DFT results

Q: What does AM05 give for Co3RhAs4P4 [P1] (remark: doubtful: it includes the strain energy of another functional's geometry)?
A: The energy of mixing from RhAsP and CoAsP in the P21/c structure is 17.42 meV/atom.